DFT results

Re3Si4 in I4/mmm, at 4 GPa by HISS+SOC -> calculated VBM–CBM gap 0.00 eV
Nb2RuCu in P4/mmm by PET-OMat-S (machine-learned potential) -> single-crystal elastic constant C44 100.3 GPa, Poisson's ratio ν_H in the Hill approximation 0.354, longitudinal wave speed c_L in a polycrystal 5.422 km/s, transverse sound velocity v_t of the polycrystalline aggregate 2.578 km/s, Debye temperature from elastic wave velocities 346.3 K
MgBi2O6 in P42/mnm, +1% biaxial strain in the (001) plane by r²SCAN -> softest optical mode frequency at q = 0 (negative if unstable) 67.89 cm⁻¹
Ag4SnSb in P4/mmm by AM05 -> softest optical mode frequency at q = 0 (negative if unstable) 50.13 cm⁻¹
CsLiGeF6 in P312, +3% biaxial strain in the (0001) plane by HSE06+BSE -> E_b^exc of the direct-exciton ground state 3.074 eV, energy of the first bright exciton 6.348 eV, BSE refractive index at 589 nm 1.461
hexagonal close-packed iridium, under biaxial strain of +2.4% in the (11-20) plane by PET-OMat-S (machine-learned potential) -> energy difference ΔE with respect to the unstrained lattice 29.71 meV/atom, half-trace of the in-plane stress tensor (compression negative) 13.33 GPa
MgGa2SiN4 in Pmm2 by PET-MAD-S 1.6 (machine-learned potential) -> formation energy -0.91 eV atom⁻¹
ordered Hg0.5Zn0.5Se0.75Te0.25 in R3m by Stillinger-Weber (force field) -> softest optical mode frequency at q = 0 (negative if unstable) 35.99 cm⁻¹
CdN2 in P6/mmm by r²SCAN -> near-Fermi-level density of states (DOS, window half-width ≈ 0.2 eV) 0.259 states/eV per atom, average v_F 3.681 10⁵ m/s
CuHg2InS4 in Cm, with the lattice vectors of CuHg2InSe4 by r²SCAN (remark: doubtful: this method may have relaxed the cell to another structure than the given one) -> softest optical mode frequency at q = 0 (negative if unstable) 25.21 cm⁻¹
Ba4Bi3SbO10 in P1 by r²SCAN -> electron band mass 0.76 m_e
BaTiMnAs2O in Pmmm by PET-OMat-S (machine-learned potential) -> highest Γ-point phonon frequency of the simulation cell 444.1 cm⁻¹
MoSi2-type Au2Al in I4/mmm, +1% biaxial strain in the (001) plane, other dimensions held by SOGGA -> softest optical mode frequency at q = 0 (negative if unstable) 92.80 cm⁻¹
Al2InB2As5 in Cm by MS0 -> formation energy -0.18 eV atom⁻¹
ordered Ba0.5Ca0.5Te in R-3m by PET-OMAD-S (machine-learned potential) -> G_Hill 19.75 GPa, modulus of elasticity (Hill average) 49.60 GPa, single-crystal elastic constant C11 57.37 GPa, single-crystal elastic constant C12 18.21 GPa, single-crystal elastic constant C13 24.60 GPa, single-crystal elastic constant C33 54.57 GPa
ordered In0.25Ga0.75Te0.5Se0.5 in R3m by r²SCAN+D3(BJ) -> softest optical mode frequency at q = 0 (negative if unstable) 17.99 cm⁻¹
ScAlO3 (scandium aluminate) in Pm-3m by GGA-PBEsol -> harmonic mean of the directional hole effective masses 0.633 m_e, G_Hill 138.3 GPa, modulus of elasticity (Hill average) 341.3 GPa, single-crystal elastic constant C11 416.8 GPa, single-crystal elastic constant C12 112.8 GPa; vs experimental value: ScAlO3 (perovskite, Pnma): shear modulus 140 GPa (isotropic aggregate)
AlBN2 in R3m, -1.5% uniaxial strain along [0001] by GGA-PBEsol -> energy difference ΔE with respect to the unstrained lattice 3.855 meV/atom, longitudinal stress in uniaxial tension (+) or compression (−) -9.992 GPa
In2Al2PAs3 in Cm by r²SCAN (remark: doubtful) -> average electronic part of the relative permittivity 9.291, zero-frequency electronic refractive index (directional average) 3.048
RbScGeCl6 in P312, under biaxial strain of -2.25% in the (10-10) plane by r²SCAN+rVV10 -> calculated lowest direct bandgap 3.389 eV
MgBiO3 in R-3 by HSE -> unit-cell edge length a 5.554 angstrom, c-axis length 14.96 angstrom, ρ 7.013 g/cm³, average nearest-neighbor distance 2.072 angstrom, min. Bi–1NN distance 2.102 angstrom, first-shell Bi bond distance (max.) 2.340 angstrom
InGeSb in P213 by HISS -> calculated VBM–CBM gap 0.00 eV
Ba3MgGe2 in Pn-3m by LDA (remark: doubtful: the cell and its end members may not have kept one structure) -> mixing energy relative to Mg2Ge and Ba2Ge in the Fm-3m structure 132.3 meV/atom
Eu2Cu2SiGe in P-6m2 by GGA-PBEsol -> average volume per atom 20.1 Å^3/atom